α-PbO2-type TiO2 supercell of 16 formula units with 2 Ti replaced by Ga and another 1 by Mo, lowest-energy configuration found, zero stress, space group P1
functional: r2SCAN+rVV10
remark: not checked against measurements; the α-PbO2-type cell's phonons weren't tested
average bond length at the Mo sites: 1.882 Å
Mo-site ECoN: 5.4
average bond length at the Ti sites: 1.937 Å
Ti-site ECoN: 5.5
average bond length at the Ga sites: 1.971 Å
Ga-site ECoN: 5.8